DFT results

1. Cs2CaMnF6 (cesium calcium manganese fluoride) (Fm-3m, No. 225), neutral V_{Cs}, 30-atom cell: PBEsol net spin magnetisation per cell 14 μ_B, max. atomic spin moment ms 4.259 μ_B